{"formula": "GeSi8C", "sg": "Cm", "case": "Ge(Si)^{0} (site 3 of 8), 60-atom supercell", "xc": "hybrid DFT (HSE06)", "theoretical largest energy gap near the Fermi level [eV]": 0.271, "theoretical highest occupied to lowest unoccupied eigenvalue gap [eV]": 0.271}
{"formula": "post-perovskite MgGeO3(110) slab", "sg": "Cmcm", "case": "5.4 Å thick film", "xc": "DFT (r2SCAN)", "specific surface energy [J m-2]": 1.35}
{"formula": "intermetallic IrPt2(10-10) slab", "sg": "P-3m1", "case": "16.7 Å thick film", "xc": "hybrid DFT (HSE06)", "density of states within about 0.2 eV of the Fermi energy [states/eV per atom]": 0.927}
{"formula": "intermetallic V3Sn", "sg": "P4/mmm", "case": "Vac(V)^{0} (site 1 of 2), 32-atom supercell", "xc": "HISS", "density of states within about 0.4 eV of the Fermi energy [states/eV per atom]": 0.538}